r2SCAN meta-GGA predicts that a Ga atom (bonded to 4 O; to 5 O without the defect; 3.89 Å from the defect) at an O vacancy holding two H (charge 0; as two H on metals; the missing O was bonded to 2 In and 2 Ga; nearest metals Ga at 2.2 Å, In at 2.3 Å, In at 2.4 Å, Ga at 2.5 Å and In at 3.4 Å) in In-Ga-Zn oxide (amorphous, 2:3:1 metal atomic ratio) (remark: such values missed their lab check; a learned potential made the glass) has a ⁷¹Ga quadrupole coupling constant (C_Q) of 27.5 MHz and an electric-field-gradient (EFG) asymmetry η of 0.33.